Calculated properties

Q: What does DFT (PBEsol) give for rhombohedral AlLuO₃ (R3m) (at the lattice parameters of BiAlO₃)?
A: The onset of strong absorption (10 per μm) is 5.016 eV, the reflectance at 589 nm is 13.73 %, the refractive index at 589 nm is 2.177, the extinction coefficient at 589 nm is 0.000, the refractive index at 193 nm is 2.673 and the extinction coefficient at 193 nm is 1.316.
In experiments on unstrained AlLuO3 (Pnma), the refractive index is 1.94 (single crystal, at 365 nm, Ce-activated).

Q: What does HSE06 hybrid DFT give for rhombohedral NiV₃S₆ (R3̄) (remark: doubtful)?
A: The magnetic moment is 0.30 μB/atom.

Q: What does CHGNet 0.3.0 (machine-learned potential) give for NaCaIrH6 (P4/nmm) (+1.6% biaxial strain in the (001) plane)?
A: The energy relative to the unstrained cell is 0.917 meV/atom and the mean in-plane stress, positive in tension is 0.860 GPa.

Task: estimate the r2SCAN meta-GGA result for Cu2Cr3TaS8 (R-3m) (remark: not the ground state).
Answer: bulk modulus 98 GPa